Calculated properties

rock-salt SiC [Fm-3m] was studied in r²SCAN+D3(BJ) (remark: doubtful: it includes the strain energy of another functional's geometry), where its relative energy vs. the P3m1 polymorph equals 801.8 meV/atom.